Simulation summary

rev-vdW-DF2 run on HfO2(-111) (monoclinic, hydroxylated, terminal OH 2.3/nm², bridging OH 2.3/nm², H2O 2.3/nm²), band of the torsion of OH bonded to Hf (3 modes per cell), 1.3 nm² cell (remark: such values missed their lab check in r2SCAN+rVV10) finished: intensity-weighted average harmonic wavenumber = 572 cm^-1